HSE06 predicts that the point defect Pd_Si in zircon (ZrSiO4) has a distance between Pd and its nearest neighbor O in the +1 charge state of 1.81 Å, an off-center displacement of Pd (charge state +1) of 0.04 Å, a distance between Pd and its nearest neighbor O in the 0 charge state of 1.83 Å, an off-center displacement of Pd (charge state 0) of 0.17 Å, a distance between Pd and its nearest neighbor O in the -1 charge state of 1.87 Å and an off-center displacement of Pd (charge state -1) of 0.47 Å.